[DD-r²SCAN] zircon (ZrSiO4), Y_Zr defect, net spin 1 μB at charge 0 and 0 μB at charge -1 (remark: such values missed their lab check): emission linewidth at 0 K for electron capture by the 0 charge state = 0.68 eV
[DD-r²SCAN] HfZrO4 (Pc), Mg_Hf-V_O pair, on the O site with 2 Hf + 2 Zr neighbours at a mean 2.19 Å, net spin 1 μB at charge -1 and 0 μB at charge -2, in a metastable form at charge -1 (remark: such values missed their lab check): emission linewidth at 0 K for electron capture by the -1 charge state = 0.47 eV
[DD-r²SCAN] C (Fd-3m), Y on C's site, net spin 1 μB at charge +2 and 0 μB at charge +1 (remark: may be a broken-symmetry spin state; the spin is unsure; such values missed their lab check): emission linewidth at 0 K for electron capture by the +2 charge state = 0.13 eV
[r2SCAN] m-ZrO2, C_O defect, on the O site with 3 Zr neighbours at a mean 2.09 Å, net spin 1 μB at charge +1 and 0 μB at charge 0, in a metastable form at charge 0 (remark: one charge is never the lowest (negative U); the host also self-traps holes; such values missed their lab check): emission bandwidth at 0 K for hole capture by a center of charge 0 = 0.55 eV
[DD-r²SCAN] hexagonal GaN, As_N-B_Ga pair, net spin 1 μB at charge +1 and 0 μB at charge 0 (remark: such values missed their lab check): emission linewidth at 0 K for electron capture by the +1 charge state = 0.51 eV
[HSE06] cubic CdTe, Mo_Cd defect, net spin 3 μB at charge +1 and 4 μB at charge 0 (remark: such values missed their lab check): emission linewidth at 0 K for electron capture by the +1 charge state = 0.12 eV, emission bandwidth at 0 K for hole capture by a center of charge 0 = 0.13 eV
[HSE06] alpha-Al2O3 (R-3c), As_O defect, net spin 0 μB at charge +3 and 1 μB at charge +2, in a metastable form at charge +2 (remark: it has rearranged away from the named sites; one charge is never the lowest (negative U); such values missed their lab check): emission linewidth at 0 K for electron capture by the +3 charge state = 0.67 eV, emission bandwidth at 0 K for hole capture by a center of charge +2 = 0.69 eV
[DD-r²SCAN] monoclinic HfO2, Al_Hf-V_O pair, on the O site with 4 Hf neighbours at a mean 2.20 Å, net spin 1 μB at charge 0 and 0 μB at charge -1, in a metastable form at charge 0 (remark: such values missed their lab check): emission linewidth at 0 K for electron capture by the 0 charge state = 0.49 eV
[HISS] rutile SnO2 (P42/mnm), Cr_Sn defect, net spin 2 μB at charge 0 and 3 μB at charge -1 (remark: such values missed their lab check): emission linewidth at 0 K for electron capture by the 0 charge state = 0.62 eV, emission bandwidth at 0 K for hole capture by a center of charge -1 = 0.59 eV
[DD-r²SCAN] zinc-blende SiGe (F-43m), B on Si's site next to a vacancy of Si, an ordered alloy, net spin 2 μB at charge -1 and 1 μB at charge -2 (remark: the spin is unsure; the pair isn't bound at some charges; such values missed their lab check): emission linewidth at 0 K for electron capture by the -1 charge state = 0.09 eV, emission bandwidth at 0 K for hole capture by a center of charge -2 = 0.09 eV
[HISS] low quartz (SiO2), C_O-V_O pair, net spin 2 μB at charge 0 and 1 μB at charge -1 (remark: the spin is unsure; such values missed their lab check): emission linewidth at 0 K for electron capture by the 0 charge state = 0.71 eV, emission bandwidth at 0 K for hole capture by a center of charge -1 = 0.72 eV
[HISS] hexagonal La2O3 (P-3m1), C on La's site, net spin 1 μB at charge 0 and 0 μB at charge -1, in a metastable form at charge 0 (remark: it has rearranged away from the named sites; one charge is never the lowest (negative U); one vibration describes it poorly; the host also self-traps holes; such values missed their lab check): emission bandwidth at 0 K for hole capture by a center of charge -1 = 0.61 eV
[HISS] wurtzite AlN (P63mc), Tc on Al's site, net spin 1 μB at charge +1 and 0 μB at charge 0 (remark: such values missed their lab check): emission linewidth at 0 K for electron capture by the +1 charge state = 0.54 eV, emission bandwidth at 0 K for hole capture by a center of charge 0 = 0.52 eV
[r2SCAN] zinc-blende GaP, V_P defect, net spin 0 μB at charge +3 and 1 μB at charge +2 (remark: one charge is never the lowest (negative U); one charge would lose its carrier to a band; such values missed their lab check): emission linewidth at 0 K for electron capture by the +3 charge state = 0.15 eV
[HSE06] diamond cubic Si (Fd-3m), Al_Si-Te_Si pair, net spin 0 μB at charge +1 and 1 μB at charge 0 (remark: depends on the cell's size; such values missed their lab check): emission bandwidth at 0 K for hole capture by a center of charge 0 = 0.06 eV
[r2SCAN] 4H-SiC (P63mc), Sc_Si-V_Si pair, on the hexagonal site of Si and the quasi-cubic site of Si, net spin 2 μB at charge -1 and 3 μB at charge -2, in a metastable form at charge -1 (remark: the same atoms are lower as another defect; may be a broken-symmetry spin state; the spin is unsure; the pair isn't bound at some charges; such values missed their lab check): emission linewidth at 0 K for electron capture by the -1 charge state = 0.32 eV, emission bandwidth at 0 K for hole capture by a center of charge -2 = 0.31 eV